First-principles data

Compound & Space group & Theory & Result \\
\hline
cubic Ba$_{4}$NpZr$_{3}$O$_{12}$ & Im$\bar{3}$m & r²SCAN & Zr–O nearest-neighbor distance 2.07 Å; Np–O nearest-neighbor distance 2.20 Å; Ba–O nearest-neighbor distance 3.01 Å \\
CoN2F2 & P-3m1 & r2SCAN+rVV10 & minimum N–N interatomic distance 1.09 Å; Co–F nearest-neighbor distance 2.05 Å \\
monoclinic CdInSnCl$_{5}$ & C2/c & r2SCAN+rVV10 & Cd–Cl nearest-neighbor distance 2.48 Å; Sn–Cl nearest-neighbor distance 2.75 Å; In–Cl nearest-neighbor distance 2.91 Å \\
Li4BiSc3S8 & R-3m & r²SCAN & Li–S nearest-neighbor distance 2.59 Å; Sc–S nearest-neighbor distance 2.60 Å; Bi–S nearest-neighbor distance 2.74 Å \\
rhombohedral Ba$_{3}$Pt$_{8}$In & R3m & r²SCAN & minimum Pt–Pt interatomic distance 2.72 Å; Pt–In nearest-neighbor distance 3.17 Å; Ba–Pt nearest-neighbor distance 3.18 Å \\
trigonal Ba$_{3}$Sc$_{2}$AmO$_{9}$ & P$\bar{3}$m1 & r²SCAN & Sc–O nearest-neighbor distance 2.03 Å; Am–O nearest-neighbor distance 2.06 Å; Ba–O nearest-neighbor distance 2.89 Å \\
orthorhombic Ni$_{3}$As & Cmcm & r²SCAN & Ni–As nearest-neighbor distance 2.28 Å \\
monoclinic NpOBr$_{2}$ & Cm & r2SCAN+rVV10 & Np–O nearest-neighbor distance 2.10 Å; Np–Br nearest-neighbor distance 3.04 Å \\
Zr2Cu2Zn15 & R-3m & r²SCAN & minimum Zn–Zn interatomic distance 2.47 Å; minimum Cu–Cu interatomic distance 2.58 Å; Zr–Cu nearest-neighbor distance 2.96 Å \\
rhombohedral MnBO$_{3}$ & R$\bar{3}$ & r2SCAN+U & B–O nearest-neighbor distance 1.38 Å; Mn–O nearest-neighbor distance 1.93 Å \\
rhombohedral Cs$_{2}$Ag$_{2}$CdCl$_{6}$ & R$\bar{3}$m & r2SCAN+rVV10 & Ag–Cl nearest-neighbor distance 2.45 Å; Cd–Cl nearest-neighbor distance 2.61 Å; Cs–Cl nearest-neighbor distance 3.52 Å \\
monoclinic Sr$_{2}$Ag$_{7}$Al$_{3}$ & P2/m & r²SCAN & Ag–Al nearest-neighbor distance 2.69 Å; Sr–Ag nearest-neighbor distance 3.22 Å \\